r²SCAN+rVV10 gives a neutral Ti-on-Co antisite in TiCrCo2 in P4/mmm (32-atom cell) (remark: doubtful) a mean density of states in a window of roughly ±0.4 eV centred on E_F of 0.498 states/eV per atom, a near-E_F spin polarization of 40.91 %, a total magnetization of the cell of 31.6 μ_B and a largest atomic spin magnetic moment of 2.479 μ_B. optB88-vdW predicts that Mo substituting for Co in HfCoSi in Pnma (1 in 8) has a mean density of states in a window of roughly ±0.4 eV centred on E_F of 0.678 states/eV per atom. DFT (PBEsol) gives the point defect In(Mg) (14-fold site) in Mg4Zn3 in P6/mmm (site fraction 1/24) a mean density of states in a window of roughly ±0.4 eV centred on E_F of 0.321 states/eV per atom. r2SCAN meta-GGA predicts that the point defect As(Pd)[0] in Sr3Pd2As3 in P2_1/m (32-atom supercell) has a mean density of states in a window of roughly ±0.4 eV centred on E_F of 0.293 states/eV per atom. HSE06 hybrid DFT gives the point defect V(Cu)[0] in LaCu2Ga3 in P6/mmm (36-atom supercell) a mean density of states in a window of roughly ±0.4 eV centred on E_F of 0.271 states/eV per atom. DFT (PBEsol) gives the point defect Hf(Nb)[0] in HfTa2NbN4 in P3m1 (32-atom supercell) a mean density of states in a window of roughly ±0.4 eV centred on E_F of 0.237 states/eV per atom. r²SCAN-L gives the point defect V(Ru)[0] (site 2 of 2) in BiRu2AlO6 in R3 (40-atom supercell) a mean density of states in a window of roughly ±0.4 eV centred on E_F of 0.345 states/eV per atom, a near-E_F spin polarization of -60.87 %, a total magnetization of the cell of 10 μ_B and a largest atomic spin magnetic moment of 1.207 μ_B. r²SCAN+D3(BJ)-ATM predicts that IrRh in R-3m has a mean density of states in a window of roughly ±0.4 eV centred on E_F of 1.098 states/eV per atom. DFT (PBEsol) predicts that Zr3VMo2Ge4 in Amm2 has a mean density of states in a window of roughly ±0.4 eV centred on E_F of 0.606 states/eV per atom, an arithmetic mean of the Voigt and Reuss shear moduli of 96.33 GPa, an E_Hill of 243.1 GPa, a largest normal-mode wavenumber at the simulation cell's Brillouin-zone center of 306.6 cm^-1, a mixing energy relative to V2MoGe2 and Zr2MoGe2 in the P4/mbm structure of 36.52 meV/atom and a Voigt-Reuss-Hill Poisson ratio ν_VRH of 0.262. HSE06 hybrid DFT predicts that the point defect Fe(Ni) (8-fold site) in Ni5Si3 in P6_3/mcm (site fraction 1/20) has a mean density of states in a window of roughly ±0.4 eV centred on E_F of 0.245 states/eV per atom. SCAN+rVV10 predicts that ordered Hf2Al0.25Ga0.75N in R-3m has a mean density of states in a window of roughly ±0.4 eV centred on E_F of 0.320 states/eV per atom. vdW-DF3-opt2 predicts that Zr substituting for V in Nb2VW in P4/mmm (1 in 8) (remark: not the ground state; doubtful) has a mean density of states in a window of roughly ±0.4 eV centred on E_F of 1.222 states/eV per atom. DFT (PBEsol) predicts that the point defect V(Zn)[0] in Ti2Pt2NiCuZn2 in P-4m2 (32-atom supercell) has a mean density of states in a window of roughly ±0.4 eV centred on E_F of 0.737 states/eV per atom. r2SCAN meta-GGA gives a neutral Ni-on-Pb antisite (7-fold site) in La4Ni3Pb4 in R3 (33-atom cell) a mean density of states in a window of roughly ±0.4 eV centred on E_F of 0.691 states/eV per atom. DFT-LDA predicts that TaCo2B4 in Immm has a mean density of states in a window of roughly ±0.4 eV centred on E_F of 0.348 states/eV per atom. BEEF-vdW gives Hf2TaIr5 in Pbam a mean density of states in a window of roughly ±0.4 eV centred on E_F of 0.476 states/eV per atom. DFT (PBEsol) gives the point defect O(i)[0] in Pt7Ni in Fm-3m (32-atom supercell) a mean density of states in a window of roughly ±0.4 eV centred on E_F of 1.375 states/eV per atom, a near-E_F spin polarization of -16.74 % and a largest atomic spin magnetic moment of 0.842 μ_B. TM gives the point defect Zn(In)[0] in Au2Zn2In in I4/mmm (25-atom supercell) a mean density of states in a window of roughly ±0.4 eV centred on E_F of 0.335 states/eV per atom. DFT (PBEsol) gives Ta7GeCo4 in Cm (pair in the middle configuration) (remark: doubtful: the average over energy may be far from the value at the Fermi level itself, and can even change the other way) a mean density of states in a window of roughly ±0.4 eV centred on E_F of 0.897 states/eV per atom. r2SCAN meta-GGA gives Si2CGe in Cm a mean density of states in a window of roughly ±0.4 eV centred on E_F of 0.146 states/eV per atom. HSE12 gives a neutral Mg-on-Cu antisite (6-fold site) in MgCu5 in F-43m (48-atom cell) a mean density of states in a window of roughly ±0.4 eV centred on E_F of 0.261 states/eV per atom. optB86b-vdW predicts that 6R-TaSe2 has a mean density of states in a window of roughly ±0.4 eV centred on E_F of 0.558 states/eV per atom. DFT (PBEsol) predicts that the point defect Y(V) in CV2 in P-3m1 (site fraction 1/18) has a mean density of states in a window of roughly ±0.4 eV centred on E_F of 0.688 states/eV per atom. DFT-LDA predicts that a neutral O interstitial in Sr2MgAu4Ge3 in P-4m2 (30-atom cell) has a mean density of states in a window of roughly ±0.4 eV centred on E_F of 0.375 states/eV per atom.